Relaxed structures from a DFT study of interstitial Cl near the interface of SiO2 on Si3N4

They can include metastable forms and reference structures, such as a clean host or a free molecule. Learned potentials proposed many of the starting structures, and made any amorphous part.

A periodic cell (ClH11N81O75Si97, charge +1), relaxed in r2SCAN:
265
Lattice="11.3 0 0 0 11.3 0 0.0291 0.0511 25.4063" pbc="T T T"
O 8.468 8.917 0.021
O 6.295 10.101 0.092
Si 6.924 8.603 0.219
Si 3.266 9.704 0.28
O 10.614 10.608 0.302
N 1.837 6.458 0.372
N 10.774 7.905 0.494
Si 9.667 2.311 0.685
Cl 8.746 5.996 0.653
O 5.102 5.892 0.774
N 4.248 8.334 0.797
N 1.731 9.255 0.881
Si 1.163 2.088 1.047
O 11.095 3.044 0.987
Si 6.209 4.738 1.027
N 3.817 11.129 1.059
N 8.303 3.119 1.292
Si 3.545 3.828 1.301
Si 5.546 10.892 1.254
N 6.313 1.016 1.603
O 2.601 2.552 1.629
N 5.159 3.491 1.695
N 9.312 0.895 1.783
Si 10.272 6.944 1.808
N 6.685 7.963 1.839
Si 10.68 11.157 1.859
Si 1.641 6.14 2.003
Si 7.813 1.586 2.057
N 11.288 5.594 2.12
N 0.711 0.94 2.198
N 2.812 4.955 2.345
N 7.2 5.294 2.43
Si 5.078 8.408 2.372
Si 1.372 9.208 2.573
Si 5.562 2.134 2.718
Si 8.083 3.871 2.841
N 11.017 9.749 2.785
N 5.243 10.051 2.783
Si 3.797 11.022 2.868
Si 7.43 6.971 3.034
N 9.197 7.199 3.119
N 1.525 7.561 3.102
N 7.117 2.523 3.415
Si 11.03 4.638 3.533
H 3.709 6.839 3.472
N 2.432 10.198 3.515
N 4.336 1.269 3.619
N 4.455 7.481 3.693
Si 0.742 1.701 3.828
N 0.926 3.436 3.752
N 9.533 3.859 3.77
H 10.716 9.728 3.753
Si 2.444 4.239 3.857
H 9.751 1.838 4.072
N 10.487 1.243 4.42
N 6.852 7.374 4.645
N 2.464 5.673 4.729
N 11.21 6 4.736
Si 9.702 6.707 4.723
Si 1.392 6.925 4.761
N 1.988 1.147 4.906
N 3.481 3.523 5.004
Si 3.56 1.859 5.114
Si 1.929 10.723 5.107
H 7.426 2.428 5.236
N 8.462 5.534 5.205
Si 5.255 7.215 5.197
Si 9.054 3.987 5.496
N 0.341 10.397 5.645
Si 10.284 0.317 5.795
N 8.086 2.673 5.981
Si 3.33 4.985 5.982
Si 7.789 6.825 6.008
N 9.279 7.742 6.001
N 4.885 5.67 6.051
N 1.876 7.705 6.233
N 3.093 10.14 6.246
N 8.932 10.669 6.293
H 10.955 4.879 6.38
H 5.576 10.67 6.406
N 5.076 8.284 6.581
N 4.204 1.526 6.686
N 10.241 4.214 6.654
Si 3.369 8.525 6.83
Si 9.299 9.089 6.983
Si 4.311 11.124 6.974
N 10.77 0.855 7.302
N 2.278 5.161 7.373
Si 0.381 10.633 7.369
Si 5.794 5.264 7.478
N 6.995 6.551 7.467
Si 7.481 2.48 7.578
N 6.081 3.54 7.664
Si 1.834 6.787 7.763
N 7.69 9.173 7.789
Si 7.979 10.906 7.768
N 6.798 0.87 7.93
Si 6.327 8.142 7.9
N 10.784 9.301 7.973
N 1.651 0.193 8.146
Si 4.692 2.541 8.101
N 0.608 3.14 8.308
Si 10.276 3.769 8.269
N 3.175 7.678 8.345
Si 0.552 1.478 8.43
N 8.94 2.702 8.527
Si 1.973 4.057 8.647
N 4.234 10.832 8.698
N 3.281 3.079 8.882
N 4.889 5.524 8.883
N 0.585 6.952 8.951
N 8.886 11.168 9.199
Si 5.671 0.363 9.257
Si 0.259 8.609 9.325
Si 2.611 10.956 9.446
Si 4.296 7.004 9.475
N 5.609 8.14 9.494
Si 9.411 1.461 9.624
N 10.228 4.852 9.591
H 5.248 4.96 9.646
N 5.11 1.854 9.722
N 1.713 9.539 9.885
N 11.096 1.246 9.979
H 9.364 4.858 10.114
N 1.716 4.832 10.172
Si 0.249 5.737 10.216
N 6.475 10.637 10.309
Si 3.577 2.292 10.426
N 2.424 0.987 10.668
Si 8.059 11.166 10.693
N 10.911 8.692 10.906
Si 5.856 9.139 10.869
N 8.436 1.569 11.009
H 8.797 7.064 11.04
N 3.858 6.492 11.058
Si 0.658 0.851 11.387
Si 2.926 5.017 11.371
Si 1.185 9.21 11.487
N 3.685 3.477 11.709
N 11.16 6.25 11.844
Si 9.972 7.547 11.778
O 7.029 8.73 11.947
N 4.447 9.188 11.919
N 8.709 10.734 12.241
Si 3.759 7.642 12.335
N 0.966 10.677 12.292
N 2.031 8.002 12.412
Si 9.089 1.147 12.515
N 10.786 1.583 12.596
O 2.219 5.399 12.795
O 5.633 4.755 12.89
Si 1.144 6.604 12.946
Si 7.43 9.932 13.013
N 6.085 11.063 13.041
Si 4.572 3.543 13.235
N 9.62 8.165 13.334
Si 4.595 10.259 13.324
H 10.191 8.981 13.536
O 3.263 11.169 13.546
O 5.462 2.257 13.571
O 8.073 1.596 13.722
N 4.651 7.045 13.756
Si 1.704 10.759 13.826
Si 6.018 5.965 13.897
O 7.465 6.757 13.897
Si 6.522 1.137 13.975
Si 0.139 1.895 14.118
O 1.298 3.01 14.079
O 0.829 6.878 14.521
Si 8.415 7.948 14.53
O 3.656 3.744 14.602
O 0.862 0.539 14.653
O 1.563 9.419 14.681
N 7.561 9.442 14.658
N 4.827 9.534 14.891
O 10.325 2.33 15.182
O 6.195 5.137 15.291
Si 4.511 7.903 15.253
Si 2.287 3.266 15.352
O 6.366 0.521 15.485
Si 1.533 8.014 15.461
Si 6.262 10.177 15.623
O 3.045 7.606 15.857
O 9.114 7.787 15.975
O 2.428 1.861 16.208
O 1.523 4.343 16.343
O 5.645 7.376 16.318
O 10.519 5.775 16.725
Si 6.349 5.941 16.682
Si 10.228 2.072 16.77
O 0.774 8.252 16.858
O 8.691 1.696 17.03
O 0.039 1 17.231
Si 9.321 6.75 17.192
O 6.1 9.918 17.222
Si 1.649 0.924 17.34
Si 0.244 4.675 17.316
O 7.852 6.047 17.283
O 1.9 10.6 17.469
O 10.605 3.396 17.588
O 5.51 5.102 17.733
Si 1.131 9.286 18.065
O 4.686 2.817 18.406
Si 7.951 1.761 18.457
O 6.793 0.691 18.585
O 9.708 7.409 18.637
Si 5.774 10.77 18.562
O 4.329 0.178 18.722
O 2.229 1.613 18.696
O 7.283 3.222 18.72
O 10.995 9.702 18.701
Si 5.815 3.925 18.778
O 0.709 5.164 18.772
Si 3.794 1.662 19.108
O 1.978 8.45 19.188
O 9.098 1.261 19.484
Si 9.948 8.762 19.508
O 8.498 9.436 19.708
O 5.966 9.832 19.877
O 3.61 6.467 19.987
O 5.705 4.726 20.186
Si 0.718 4.963 20.37
Si 2.374 7.447 20.403
O 3.881 2.101 20.665
O 1.794 3.794 20.669
Si 7.315 9.785 20.763
O 1.185 6.434 20.904
Si 9.006 0.824 21.034
Si 4.654 5.683 20.962
O 10.573 8.645 21.022
O 10.6 4.47 21.051
O 7.669 11.255 21.374
Si 3.087 3.251 21.471
O 10.261 11.235 21.504
O 9.011 2.258 21.745
O 2.84 8.353 21.683
O 5.295 6.88 21.828
O 3.905 4.588 21.909
O 7.196 8.704 21.964
Si 10.845 9.855 22.093
Si 10.019 3.432 22.174
O 1.118 10.176 22.342
O 7.524 6.09 22.557
Si 6.553 7.403 22.674
O 2.631 2.494 22.803
O 11.262 2.715 22.894
Si 2.196 9.126 22.933
O 9.083 4.118 23.3
O 10.154 9.409 23.494
Si 1.355 2.97 23.635
O 1.428 4.641 23.77
Si 8.043 5.206 23.778
O 1.278 8.09 23.802
O 3.705 6.54 24.024
O 3.24 9.751 24.032
N 6.213 7.694 24.356
O 9.117 6.332 24.473
Si 2.557 5.499 24.575
H 9.607 1.921 24.703
O 1.414 1.93 24.88
O 6.928 4.701 24.881
Si 4.769 7.132 25.125
Si 10.012 9.301 25.093
O 3.4 4.244 25.164
Si 1.126 7.973 25.395

A periodic cell (ClH11N81O75Si97, charge +1), relaxed in r2SCAN:
265
Lattice="11.3 0 0 0 11.3 0 0.0291 0.0511 25.4063" pbc="T T T"
O 10.877 2.028 0.225
O 6.307 10.13 0.166
N 1.79 6.431 0.33
Si 6.894 8.617 0.258
Si 3.231 9.705 0.312
O 10.571 10.582 0.318
O 8.986 5.922 0.384
N 10.731 7.876 0.402
Si 9.305 1.765 0.464
O 5.032 5.911 0.787
N 4.197 8.336 0.821
Si 1.132 1.81 0.894
Cl 11.163 4.202 0.887
N 1.689 9.237 0.878
Si 6.115 4.753 1.087
N 3.767 11.122 1.109
N 8.377 2.896 1.343
Si 3.433 3.734 1.314
Si 5.501 10.89 1.307
Si 9.927 6.745 1.392
N 6.229 1.019 1.674
O 2.436 2.498 1.668
N 5.055 3.48 1.744
N 9.065 0.539 1.814
N 6.634 7.931 1.836
Si 10.575 11.071 1.916
N 11.221 5.532 2.026
Si 1.68 6.184 1.977
N 0.603 0.888 2.222
Si 7.74 1.478 2.216
N 2.731 4.917 2.339
N 7.15 5.217 2.413
Si 5.036 8.389 2.384
Si 1.315 9.188 2.572
Si 5.494 2.144 2.759
Si 8.069 3.809 2.77
N 5.199 10.024 2.822
N 9.145 7.129 2.902
N 10.993 9.723 2.863
Si 3.758 10.998 2.91
Si 7.377 6.876 2.963
H 10.274 9.025 3.015
N 1.488 7.528 3.071
N 7.061 2.529 3.462
H 3.699 6.772 3.473
N 2.371 10.176 3.519
Si 10.98 4.61 3.607
N 4.285 1.25 3.658
N 4.398 7.462 3.696
Si 0.699 1.682 3.82
N 0.872 3.429 3.774
N 9.489 3.848 3.765
Si 2.392 4.225 3.868
H 9.731 1.924 4.152
N 10.443 1.262 4.423
N 11.162 6.041 4.62
Si 9.645 6.757 4.551
N 6.818 7.368 4.581
N 2.416 5.657 4.735
Si 1.374 6.928 4.744
N 1.941 1.138 4.905
N 3.435 3.515 5.01
Si 3.508 1.85 5.133
N 8.446 5.585 5.105
Si 1.88 10.711 5.111
H 7.398 2.478 5.236
Si 5.239 7.205 5.178
Si 8.996 4.047 5.492
N 0.313 10.403 5.672
Si 10.272 0.311 5.784
Si 7.78 6.862 5.938
N 9.263 7.802 5.855
N 8.055 2.726 5.985
Si 3.308 4.983 5.982
N 4.865 5.662 6.032
N 1.857 7.705 6.217
N 3.072 10.144 6.239
N 8.908 10.691 6.284
H 5.551 10.679 6.416
H 10.769 5.106 6.46
N 5.068 8.278 6.562
N 4.167 1.532 6.7
N 10.135 4.353 6.689
Si 3.36 8.53 6.813
Si 9.293 9.101 6.918
Si 4.284 11.13 6.981
N 10.74 0.867 7.304
N 2.272 5.172 7.379
N 7.004 6.555 7.409
Si 0.355 10.649 7.384
Si 5.79 5.27 7.453
Si 7.462 2.492 7.581
N 6.056 3.545 7.664
Si 1.825 6.797 7.761
N 7.696 9.166 7.76
Si 7.976 10.907 7.769
N 6.79 0.875 7.929
Si 6.331 8.14 7.878
N 10.759 9.295 7.959
Si 4.667 2.551 8.107
N 1.631 0.215 8.151
N 0.576 3.169 8.269
Si 10.242 3.805 8.275
N 3.166 7.692 8.332
Si 0.528 1.503 8.418
N 8.926 2.716 8.523
Si 1.949 4.068 8.648
N 4.216 10.84 8.704
N 3.257 3.091 8.893
N 4.898 5.549 8.864
N 0.573 6.955 8.947
N 8.88 11.177 9.202
Si 5.659 0.373 9.255
Si 0.236 8.614 9.316
Si 2.592 10.971 9.448
Si 4.295 7.023 9.463
N 5.615 8.153 9.48
Si 9.404 1.473 9.617
N 10.212 4.866 9.616
H 5.261 4.986 9.626
N 5.092 1.863 9.722
N 1.693 9.55 9.876
N 11.09 1.279 9.98
N 1.704 4.838 10.177
H 9.373 4.824 10.177
Si 0.241 5.747 10.227
N 6.471 10.652 10.306
Si 3.564 2.304 10.438
N 2.413 0.998 10.679
Si 8.054 11.186 10.697
N 10.898 8.695 10.9
Si 5.864 9.149 10.865
N 8.434 1.59 11.005
N 3.856 6.507 11.048
H 8.79 7.06 11.061
Si 0.648 0.871 11.391
Si 2.924 5.03 11.37
Si 1.171 9.221 11.481
N 3.676 3.489 11.721
Si 9.968 7.554 11.785
N 11.162 6.262 11.855
O 7.042 8.753 11.943
N 4.461 9.197 11.923
N 8.711 10.762 12.246
Si 3.762 7.657 12.333
N 0.949 10.686 12.29
N 2.031 8.021 12.412
Si 9.085 1.178 12.516
N 10.786 1.611 12.608
O 2.226 5.421 12.795
O 5.622 4.766 12.922
Si 1.147 6.622 12.954
Si 7.438 9.953 13.018
N 6.092 11.085 13.044
Si 4.55 3.561 13.263
N 9.631 8.184 13.337
Si 4.611 10.271 13.333
H 10.2 9.003 13.531
O 3.261 11.153 13.537
O 5.43 2.267 13.604
O 8.057 1.64 13.708
N 4.666 7.074 13.757
Si 1.701 10.76 13.819
Si 6.027 5.986 13.91
O 7.476 6.777 13.896
Si 6.517 1.161 13.982
Si 0.13 1.909 14.143
O 1.236 3.078 14.164
O 0.838 6.886 14.534
Si 8.43 7.965 14.535
O 0.901 0.57 14.643
O 3.626 3.778 14.622
O 1.53 9.431 14.691
N 7.579 9.461 14.662
N 4.853 9.569 14.915
O 10.291 2.244 15.217
O 6.216 5.18 15.315
Si 4.528 7.937 15.252
Si 2.272 3.3 15.409
O 6.393 0.544 15.494
Si 1.541 8.025 15.472
Si 6.3 10.201 15.65
O 3.062 7.632 15.843
O 9.138 7.796 15.975
O 2.461 1.875 16.217
O 5.658 7.426 16.325
O 1.529 4.354 16.451
Si 6.355 5.995 16.703
Si 10.268 2.014 16.811
O 10.512 5.794 16.803
O 0.828 8.242 16.897
O 8.782 1.536 17.155
Si 9.326 6.801 17.232
O 0.118 0.986 17.267
O 7.846 6.117 17.331
O 6.212 9.954 17.26
Si 1.725 0.908 17.351
Si 0.218 4.676 17.399
O 1.994 10.584 17.464
O 10.588 3.377 17.587
O 5.489 5.162 17.739
Si 1.242 9.271 18.095
O 4.743 2.794 18.269
Si 8.007 1.797 18.538
O 7.32 3.266 18.56
Si 5.88 10.77 18.626
O 4.419 0.158 18.72
O 6.873 0.709 18.734
O 2.316 1.587 18.704
Si 5.839 3.919 18.691
O 9.704 7.511 18.657
O 11.121 9.725 18.739
O 0.596 5.155 18.885
Si 3.893 1.657 19.052
O 2.127 8.429 19.194
Si 10.014 8.848 19.536
O 9.086 1.521 19.705
O 8.596 9.58 19.78
O 6.067 9.849 19.958
O 5.77 4.617 20.148
O 3.888 6.592 20.177
Si 0.785 4.992 20.477
Si 2.55 7.486 20.459
O 4.042 2.167 20.578
O 1.903 3.832 20.637
O 1.37 6.452 20.929
Si 7.412 9.849 20.867
Si 4.883 5.628 21.042
O 10.645 8.739 21.047
Si 9.015 0.999 21.231
O 10.726 4.55 21.313
Si 3.209 3.268 21.405
O 7.72 11.329 21.511
O 10.293 0.071 21.584
O 2.927 8.458 21.719
O 4.026 4.571 21.933
O 9.027 2.408 22.043
O 5.831 6.54 21.964
O 7.327 8.71 22.029
Si 10.87 9.962 22.113
O 1.144 10.259 22.386
Si 10.118 3.538 22.467
O 2.737 2.423 22.669
Si 6.848 7.395 22.868
O 0.065 2.659 22.994
Si 2.218 9.195 22.954
O 8.105 6.441 23.29
O 10.132 9.477 23.477
Si 1.531 2.905 23.584
O 9.39 4.295 23.731
O 1.561 4.597 23.654
O 1.298 8.124 23.779
O 3.713 6.546 24.008
O 3.24 9.805 24.072
Si 8.348 5.316 24.439
N 6.155 7.778 24.398
Si 2.592 5.48 24.545
H 8.712 1.408 24.611
O 1.817 1.908 24.831
O 6.965 4.675 25.054
Si 4.747 7.157 25.131
Si 9.977 9.296 25.06
O 3.394 4.23 25.194
Si 1.092 7.972 25.363
O 8.474 8.896 25.401

A periodic cell (ClH11N81O75Si97, charge +1), relaxed in HSE06:
265
Lattice="11.3 0 0 0 11.3 0 0.0291 0.0511 25.4063" pbc="T T T"
N 10.727 7.733 0.061
Si 6.885 8.625 0.236
O 6.346 10.153 0.165
N 1.824 6.467 0.343
Si 3.248 9.774 0.302
O 10.536 10.534 0.347
O 8.863 5.896 0.42
Si 9.636 2.228 0.698
O 4.99 5.948 0.849
N 4.196 8.39 0.804
O 11.09 2.915 0.946
N 1.686 9.278 0.887
Si 1.156 1.986 1.064
Si 6.085 4.792 1.147
N 3.796 11.158 1.121
N 8.326 3.084 1.322
Si 5.531 10.911 1.306
Si 3.469 3.797 1.357
Si 9.93 6.51 1.448
N 6.272 1.045 1.639
O 2.55 2.509 1.694
N 9.253 0.83 1.812
N 5.07 3.511 1.796
N 6.647 7.963 1.819
Si 10.615 11.109 1.913
N 11.192 5.493 1.977
Si 1.525 6.125 1.963
Si 7.783 1.59 2.096
N 0.678 0.85 2.222
N 2.684 4.939 2.337
Si 5.045 8.415 2.372
N 7.1 5.27 2.469
Si 1.335 9.184 2.597
Si 5.525 2.144 2.764
Si 8.036 3.881 2.829
N 10.993 9.714 2.819
N 5.226 10.046 2.812
N 9.153 7.11 2.887
Si 3.779 11.012 2.916
Si 7.381 6.918 2.967
H 10.279 9.037 3.049
N 1.478 7.527 3.062
N 7.089 2.533 3.434
H 3.665 6.84 3.45
Si 10.982 4.603 3.468
N 2.4 10.17 3.528
N 4.321 1.248 3.665
N 0.871 3.409 3.743
N 4.418 7.472 3.675
Si 0.709 1.675 3.836
N 9.493 3.848 3.756
Si 2.374 4.224 3.863
H 9.74 1.897 4.132
N 10.456 1.252 4.427
Si 9.668 6.717 4.547
N 11.173 5.994 4.617
N 6.828 7.393 4.578
N 2.428 5.659 4.726
Si 1.361 6.91 4.728
N 1.963 1.131 4.901
N 3.427 3.514 5
Si 3.525 1.852 5.128
N 8.443 5.571 5.099
Si 1.897 10.709 5.118
H 7.428 2.466 5.219
Si 5.245 7.203 5.163
Si 9.03 4.038 5.479
N 0.324 10.405 5.668
Si 10.281 0.304 5.785
N 9.276 7.789 5.834
Si 7.79 6.863 5.921
N 8.072 2.724 5.973
Si 3.317 4.983 5.967
N 4.878 5.657 6.01
N 1.865 7.691 6.206
N 3.076 10.138 6.247
N 8.92 10.68 6.275
H 10.84 5.035 6.406
H 5.553 10.664 6.431
N 5.066 8.269 6.549
N 4.178 1.529 6.696
N 10.162 4.337 6.678
Si 3.361 8.518 6.803
Si 9.3 9.088 6.9
Si 4.284 11.127 6.986
N 10.739 0.853 7.309
N 2.287 5.165 7.368
Si 5.8 5.268 7.432
N 7.008 6.554 7.388
Si 0.356 10.638 7.382
Si 7.473 2.488 7.565
N 6.067 3.541 7.652
Si 1.836 6.787 7.746
N 7.698 9.156 7.731
Si 7.98 10.895 7.754
N 6.797 0.87 7.918
Si 6.331 8.132 7.855
N 10.763 9.281 7.947
N 1.634 0.207 8.138
Si 4.682 2.546 8.1
N 0.59 3.16 8.265
Si 10.257 3.797 8.263
N 3.171 7.687 8.323
Si 0.536 1.496 8.413
N 8.935 2.712 8.51
Si 1.962 4.064 8.635
N 4.216 10.842 8.706
N 4.912 5.545 8.844
N 3.271 3.089 8.885
N 0.586 6.948 8.934
Si 5.665 0.369 9.243
N 8.882 11.16 9.187
Si 0.243 8.602 9.302
Si 4.306 7.016 9.444
Si 2.591 10.971 9.437
N 5.625 8.147 9.461
Si 9.412 1.456 9.588
N 10.225 4.861 9.601
H 5.278 4.984 9.603
N 5.096 1.857 9.713
N 1.692 9.547 9.861
N 11.092 1.266 9.966
N 1.717 4.837 10.161
H 9.394 4.808 10.171
Si 0.253 5.743 10.208
N 6.476 10.645 10.292
Si 3.566 2.297 10.423
N 2.407 0.997 10.663
Si 8.059 11.177 10.682
Si 5.879 9.138 10.846
N 10.909 8.68 10.889
N 8.444 1.575 10.979
N 3.872 6.493 11.031
H 8.804 7.037 11.043
Si 0.651 0.861 11.373
Si 2.936 5.023 11.351
Si 1.177 9.212 11.463
N 3.671 3.476 11.715
N 11.176 6.255 11.839
Si 9.976 7.538 11.771
O 7.063 8.748 11.919
N 4.483 9.171 11.909
N 8.716 10.761 12.235
Si 3.773 7.638 12.316
N 0.951 10.679 12.268
N 2.046 8.018 12.394
Si 9.088 1.175 12.493
N 10.794 1.603 12.591
O 2.242 5.422 12.776
O 5.602 4.739 12.944
Si 1.162 6.619 12.93
Si 7.45 9.94 13.003
N 6.101 11.065 13.027
Si 4.526 3.536 13.265
N 9.616 8.166 13.321
Si 4.625 10.244 13.31
H 10.187 8.979 13.525
O 3.275 11.12 13.502
O 5.406 2.24 13.599
O 8.043 1.647 13.666
N 4.664 7.059 13.75
Si 1.714 10.754 13.787
Si 6.015 5.965 13.916
O 7.461 6.754 13.889
Si 6.515 1.148 13.954
Si 0.124 1.9 14.131
O 1.171 3.117 14.219
O 0.845 6.888 14.506
Si 8.416 7.941 14.52
O 0.953 0.591 14.606
O 3.594 3.742 14.621
O 1.515 9.437 14.669
N 7.577 9.443 14.651
N 4.859 9.555 14.894
O 10.254 2.157 15.192
Si 4.526 7.928 15.238
O 6.204 5.173 15.329
Si 2.24 3.311 15.435
Si 1.539 8.03 15.442
O 6.405 0.533 15.466
Si 6.295 10.196 15.631
O 3.057 7.642 15.82
O 9.116 7.755 15.962
O 2.417 1.893 16.255
O 5.64 7.415 16.326
O 1.538 4.38 16.493
Si 6.331 5.986 16.715
Si 10.24 1.99 16.79
O 10.501 5.788 16.841
O 0.828 8.243 16.867
O 8.743 1.564 17.147
Si 9.3 6.787 17.237
O 6.163 9.975 17.247
O 0.081 0.96 17.263
Si 1.687 0.905 17.365
Si 0.208 4.667 17.421
O 7.819 6.112 17.351
O 10.59 3.358 17.536
O 1.975 10.585 17.468
O 5.455 5.153 17.746
Si 1.216 9.268 18.069
O 4.67 2.801 18.372
Si 7.957 1.815 18.521
O 7.256 3.272 18.567
Si 5.847 10.777 18.624
O 6.842 0.712 18.717
O 2.26 1.562 18.734
Si 5.782 3.925 18.723
O 9.684 7.505 18.658
O 11.085 9.72 18.689
O 4.391 0.164 18.779
O 0.544 5.098 18.936
Si 3.825 1.644 19.125
O 2.067 8.421 19.19
Si 10.004 8.849 19.517
O 9.034 1.552 19.687
O 8.581 9.547 19.789
O 6.061 9.85 19.948
O 5.714 4.629 20.173
O 3.789 6.554 20.178
Si 0.718 4.997 20.532
Si 2.494 7.499 20.465
O 3.908 2.121 20.667
O 1.8 3.819 20.759
Si 7.397 9.824 20.864
O 1.304 6.471 20.952
O 10.682 8.794 21.017
Si 4.793 5.615 21.055
Si 8.992 1.007 21.198
O 10.648 4.594 21.384
O 10.327 0.14 21.485
Si 3.111 3.24 21.505
O 7.74 11.295 21.51
O 2.936 8.516 21.676
O 8.967 2.398 22.032
O 3.962 4.548 21.959
O 5.698 6.587 21.951
O 7.287 8.681 22.023
Si 10.921 10.053 22.032
O 1.19 10.341 22.329
Si 10.021 3.54 22.495
O 2.65 2.434 22.806
Si 6.754 7.38 22.855
Si 2.309 9.331 22.911
O 11.265 2.684 23.049
O 7.935 6.34 23.258
O 10.15 9.639 23.404
Si 1.41 2.904 23.689
O 9.255 4.253 23.752
O 1.487 4.578 23.787
O 1.474 8.265 23.792
O 3.707 6.517 24.031
Cl 10.616 6.799 24
O 3.296 9.957 24.056
N 6.113 7.789 24.399
Si 8.227 5.285 24.46
Si 2.587 5.461 24.594
H 9.533 1.791 24.735
O 1.514 1.845 24.915
Si 9.93 9.371 24.95
O 6.845 4.688 25.079
O 3.402 4.211 25.214
Si 4.718 7.164 25.157
Si 1.235 8.019 25.339
O 8.472 8.87 25.301
